DFT results

At the LAK on r2SCAN geometries level, an O vacancy holding one H (charge 0; as H on metal; the missing O was bonded to 3 In; nearest metals In at 1.9 Å, In at 2.1 Å, In at 2.5 Å, Zn at 2.6 Å and In at 3.6 Å) in amorphous phase of In-Ga-Zn-O with 3:1:1 cation stoichiometry (remark: not checked against measurements; a learned potential made the glass; this form is never the stable one in HSE06) shows an In, Ga and H hyperfine-induced ESR width (SD of the full spectrum about its centre) of 311.0 mT, a residual In, Ga and H hyperfine-induced ESR width without the dominant nucleus (SD of the full spectrum about its centre) of 173.0 mT and a spin participation ratio (as a fraction of a cell of about 170 atoms) of 0.046.
According to LAK on r2SCAN geometries, an O vacancy holding one H (charge 0; as H on metal; the missing O was bonded to 2 Ga; nearest metals Ga at 1.2 Å, Ga at 2.2 Å, Ga at 3.2 Å, Ga at 3.5 Å and Ga at 3.5 Å) in am-Ga₂O₃ (remark: not checked against measurements; a learned potential made the glass; this form is never the stable one in HSE06) has an In, Ga and H hyperfine-induced ESR width (SD of the full spectrum about its centre) of 63.6 mT, a residual In, Ga and H hyperfine-induced ESR width without the dominant nucleus (SD of the full spectrum about its centre) of 9.8 mT and a spin participation ratio (as a fraction of a cell of about 180 atoms) of 0.026.
According to HSE06 on r2SCAN geometries, an O vacancy (charge +1; the missing O was bonded to 1 In, 1 Ga and 1 Zn; nearest metals In at 2.2 Å, Ga at 2.5 Å, Zn at 2.6 Å, Zn at 2.7 Å and In at 3.4 Å) in amorphous phase of In-Ga-Zn-O with 3:2:1 cation stoichiometry (remark: not checked against measurements; a learned potential made the glass; it may ionize in a larger cell; this form is never the stable one in HSE06) has an In, Ga and H hyperfine-induced ESR width (SD of the full spectrum about its centre) of 418.1 mT, a residual In, Ga and H hyperfine-induced ESR width without the dominant nucleus (SD of the full spectrum about its centre) of 68.8 mT and a spin participation ratio (as a fraction of a cell of about 170 atoms) of 0.065.
At the HSE06 on r2SCAN geometries level, an O vacancy (charge +1; the missing O was bonded to 1 In and 2 Ga; nearest metals Ga at 1.8 Å, Ga at 2.0 Å, In at 2.1 Å, Ga at 3.6 Å and Ga at 3.6 Å) in amorphous In-Ga oxide (In:Ga = 1:5) (remark: not checked against measurements; a learned potential made the glass; this form is never the stable one in HSE06) shows an In, Ga and H hyperfine-induced ESR width (SD of the full spectrum about its centre) of 92.8 mT, a residual In, Ga and H hyperfine-induced ESR width without the dominant nucleus (SD of the full spectrum about its centre) of 57.5 mT and a spin participation ratio (as a fraction of a cell of about 180 atoms) of 0.037.
At the LAK on r2SCAN geometries level, an O vacancy holding two H (charge +1; as H2; the missing O was bonded to 2 In and 1 Ga; nearest metals In at 2.1 Å, Ga at 2.3 Å, In at 3.0 Å, Ga at 3.7 Å and Ga at 3.8 Å) in am-InGaZnO₄ (remark: not checked against measurements; a learned potential made the glass; it may ionize in a larger cell; this form is never the stable one in HSE06) shows an In, Ga and H hyperfine-induced ESR width (SD of the full spectrum about its centre) of 657.6 mT, a residual In, Ga and H hyperfine-induced ESR width without the dominant nucleus (SD of the full spectrum about its centre) of 21.3 mT and a spin participation ratio (as a fraction of a cell of about 170 atoms) of 0.029.
At the LAK on r2SCAN geometries level, interstitial H (charge 0; as H on metal; nearest metals Zn at 1.8 Å, Zn at 1.9 Å, Ga at 2.5 Å, Ga at 3.2 Å and Zn at 3.5 Å) in amorphous gallium-zinc oxide (1:1 Ga:Zn) (remark: not checked against measurements; a learned potential made the glass; the structure isn't a minimum in HSE06; this form is never the stable one in HSE06) shows an In, Ga and H hyperfine-induced ESR width (SD of the full spectrum about its centre) of 14.4 mT, a residual In, Ga and H hyperfine-induced ESR width without the dominant nucleus (SD of the full spectrum about its centre) of 2.2 mT and a spin participation ratio (as a fraction of a cell of about 160 atoms) of 0.042.
At the r²SCAN level, an O vacancy holding one H (charge 0; with one electron trapped on metals) in amorphous indium-zinc oxide (2:1 In:Zn) (remark: not checked against measurements; a learned potential made the glass; such forms are almost never the stable ones; most sites may ionize in a larger cell; some sites aren't minima in HSE06) shows a standard deviation σ of the entire electron paramagnetic resonance spectrum due to indium, gallium and hydrogen hyperfine splittings, mean of 4 sites of 326.9 mT, an rms width of the whole ESR spectrum from In, Ga and H hyperfine splittings (smallest of 4 sites) of 242.0 mT, a standard deviation σ of the entire electron paramagnetic resonance spectrum due to indium, gallium and hydrogen hyperfine splittings, largest of 4 sites of 458.9 mT and a standard deviation (1σ) across 4 sites of the overall rms ESR linewidth from In, Ga and H hyperfine coupling of 98.9 mT.
According to HSE06 on r2SCAN geometries, interstitial H (charge 0; as H on metal; nearest metals Zn at 1.7 Å, In at 2.5 Å, In at 2.7 Å, Zn at 2.9 Å and In at 3.1 Å) in amorphous phase of In-Ga-Zn-O with 4:1:1 cation stoichiometry (remark: not checked against measurements; a learned potential made the glass; the structure isn't a minimum in HSE06; this form is never the stable one in HSE06) has an In, Ga and H hyperfine-induced ESR width (SD of the full spectrum about its centre) of 22.5 mT, a residual In, Ga and H hyperfine-induced ESR width without the dominant nucleus (SD of the full spectrum about its centre) of 14.3 mT and a spin participation ratio (as a fraction of a cell of about 170 atoms) of 0.027.
At the HSE06 on r2SCAN geometries level, an O vacancy (charge +1; the missing O was bonded to 3 Zn; nearest metals Zn at 1.7 Å, Zn at 1.8 Å, Zn at 2.1 Å, Zn at 2.9 Å and Zn at 3.2 Å) in amorphous indium-zinc oxide (1:2 In:Zn) (remark: not checked against measurements; a learned potential made the glass; it may ionize in a larger cell; this form is never the stable one in HSE06) shows an In, Ga and H hyperfine-induced ESR width (SD of the full spectrum about its centre) of 14.1 mT, a residual In, Ga and H hyperfine-induced ESR width without the dominant nucleus (SD of the full spectrum about its centre) of 10.5 mT and a spin participation ratio (as a fraction of a cell of about 160 atoms) of 0.052.
According to r²SCAN, an O vacancy holding one H (charge 0; as H on metal; the missing O was bonded to 2 In and 1 Ga; nearest metals Ga at 1.6 Å, In at 1.8 Å, In at 3.2 Å, Ga at 3.2 Å and Zn at 3.5 Å) in amorphous phase of In-Ga-Zn-O with 2:1:2 cation stoichiometry (remark: not checked against measurements; a learned potential made the glass; this form is never the stable one in HSE06) has an In, Ga and H hyperfine-induced ESR width (SD of the full spectrum about its centre) of 558.1 mT, a residual In, Ga and H hyperfine-induced ESR width without the dominant nucleus (SD of the full spectrum about its centre) of 9.5 mT and a spin participation ratio (as a fraction of a cell of about 160 atoms) of 0.034.
According to HSE06 on r2SCAN geometries, an O vacancy (charge +1; the missing O was bonded to 1 In and 3 Zn; nearest metals Zn at 1.9 Å, Zn at 2.0 Å, Zn at 2.1 Å, In at 2.2 Å and Zn at 3.1 Å) in amorphous In-Zn oxide (In:Zn = 1:3) (remark: not checked against measurements; a learned potential made the glass; it may ionize in a larger cell; this form is never the stable one in HSE06) has an In, Ga and H hyperfine-induced ESR width (SD of the full spectrum about its centre) of 37.6 mT, a residual In, Ga and H hyperfine-induced ESR width without the dominant nucleus (SD of the full spectrum about its centre) of 3.8 mT and a spin participation ratio (as a fraction of a cell of about 150 atoms) of 0.077.
According to r²SCAN, an O vacancy (charge +1; the missing O was bonded to 1 In and 2 Ga; nearest metals Ga at 1.8 Å, In at 2.1 Å, Ga at 2.6 Å, Ga at 3.4 Å and Ga at 3.7 Å) in amorphous phase of In-Ga-Zn-O with 2:3:1 cation stoichiometry (remark: not checked against measurements; a learned potential made the glass; this form is never the stable one in HSE06) has an In, Ga and H hyperfine-induced ESR width (SD of the full spectrum about its centre) of 168.7 mT, a residual In, Ga and H hyperfine-induced ESR width without the dominant nucleus (SD of the full spectrum about its centre) of 39.4 mT and a spin participation ratio (as a fraction of a cell of about 170 atoms) of 0.054.